Computed values

TASK predicts that Cd₃SSeTe (Pm, monoclinic) has a calculated widest gap near the Fermi level of 1.672 eV and a calculated gap between filled and empty levels of 1.672 eV.
HSEsol gives a titanium-on-magnesium substitution in NaCl-type MgSe (1/16 substitution) a net spin moment of the cell of 2 μB and a largest spin moment on one atom of 1.576 μB.
HSE06 predicts that Cr₉Ru₄ (R3̄m, rhombohedral) has a density of states within about 0.4 eV of the Fermi level of 0.582 states/eV per atom.
PBEsol+DMFT predicts that NiCo₃B₂ (Fmm2, orthorhombic) has a largest lasting moment of a d shell in the paramagnet of 0.464 μB, a largest instantaneous moment of a d shell of 1.491 μB and a mass enhancement of the quasiparticles of 1.741.
PBEsol predicts that Sr₅As₃H (P6₃/mcm, hexagonal) has a calculated widest gap near the Fermi level of 0.561 eV and a calculated gap between filled and empty levels of 0.561 eV.
r2SCAN gives a neutral selenium monovacancy (site 3 of 4) in TiMo₃Se₈ (Pmm2, orthorhombic) (48 atoms per supercell, pure elements as reference) (remark: doubtful: it includes the strain energy of another functional's geometry) a formation energy of 3.04 eV.
HSEsol gives the (100) surface of Hf6MoAl (I4/mmm) (9.0 Å film) a density of states within about 0.2 eV of the Fermi level of 0.723 states/eV per atom.
LDA gives KOsOBr4 (C2/m) a magnetic moment of 0.05 μB per atom.
Experiment gives bulk CuTa2O6 (phase not stated) a band gap of 2.4 eV (approximate). PBEsol gives the (100) face of CuTa₂O₆ (P1̄, triclinic) (slab thickness = 10.9 Å) (remark: not the ground state) a calculated band gap of 0.16 eV.
PBEsol+SOC predicts that a (0001) film of Pt3Au2 (about 12 Å thick ({111} on the underlying cubic axes), with Ni for the outermost Pt) (remark: doubtful) has a magnetic moment of 0.25 μB per atom.
PET-OMat-S (machine-learned potential) gives Ba₃Ga₄Si₂ (C2/m, monoclinic) (remark: without LO-TO splitting) a highest zone-center phonon of 295 cm⁻¹.
r2SCAN predicts that Fe substituting for Cu in ZrCuSiP (P4/nmm) (1 in 8) has a lattice constant a of 3.584 Å, a lattice constant c of 9.459 Å, a mean distance from the doped site to its 8 nearest neighbours of 2.467 Å and a change in volume per atom of -0.142 %.
MACE-MPA-0 (machine-learned potential) gives Sc₂NiCu₆ (C2/m, monoclinic) a volume of 13.9 Å³ per atom.
r2SCAN predicts that the (010) face of Ga₆P₅Sb (Cm, monoclinic) (slab thickness = 5.9 Å) has a surface energy of 0.97 J/m².
PBEsol predicts that a (100) slab of RhPd₄Ni₄ (thickness t ≈ 8 Å (ordered-cell indices), Co substitution at the outermost Ni sites) has a magnetic moment of 0.87 μB per atom.
mBEEF gives a neutral platinum monovacancy (site 1 of 3) in Sr₂Pt₄AlSi₃ (P4̄m2, tetragonal) (30-atom supercell) a density of states within about 0.4 eV of the Fermi level of 0.479 states/eV per atom.